Calculated properties

The (100) surface of PrVO4 (I41/amd) was studied in r²SCAN, where its surface energy σ equals 0.6 J m⁻².

AgAu₅ (Cm, monoclinic) was studied in r²SCAN, where its E_f equals 0.0 eV atom⁻¹.

Within GGA-PBEsol, Nb₂AlB₆ (P6/mmm, hexagonal) is found to have a mean atomic volume of 9 Å^3/atom.

Mn₄FeGa (Cm, monoclinic) was studied in r²SCAN, where its site magnetic moment (max.) equals 3.57 Bohr magnetons, its magnetisation μ_0M equals 0.00 T, its absolute value of the spin polarization at E_F equals 0.00 % and its energy by which FM order is favored over the best competing order equals -124 meV per magnetic atom.

Within r²SCAN, GdPt₂In₅Sn₂ (I4/mmm, tetragonal) is found to have an incompressibility of 84 GPa.

HgZn₂Se₂S (Cmc2₁, orthorhombic) was studied in HSE, where its theoretical bandgap energy equals 1.7 eV.

Within GGA-PBEsol, SnGe2Si (I-42d) is found to have a shear modulus μ of 43 GPa and an elastic modulus of 107 GPa.

Within r²SCAN+rVV10, α-SnO (P4/nmm) is found to have a theoretical smallest direct bandgap minus fundamental bandgap of an isolated layer of 0.21 eV, a single-layer E_vac − E_VBM (E_vac − E_F for a metal) of 5.85 eV, a work function difference ΔΦ between the two faces of a free-standing layer of 0.00 eV, a theoretical band gap shift of the free-standing single layer relative to the bulk of 3.42 eV and a 2D magnetization M_2D of a freestanding layer of 0 μB per nm².

Ag₂GaAlS₄ (I4̄, tetragonal) was studied in r²SCAN, where its magnetization M equals 0.0 Bohr magnetons per atom.

Li₂ReBr₆ (C2/m, monoclinic) was studied in HSE, where its theoretical direct band gap equals 2.80 eV.

TaRuSi (P-62m) (no spin) was studied in r²SCAN, where its ρ equals 11.78 g/cm3, its E_coh equals 6.99 eV atom⁻¹ and its density of states at the Fermi energy equals 0.718 per eV per atom.

Within r²SCAN, the (010) surface plane of Ag₂FeSnSe₄ (Pmn2₁, orthorhombic) is found to have a surface energy σ of 0.2 J m⁻².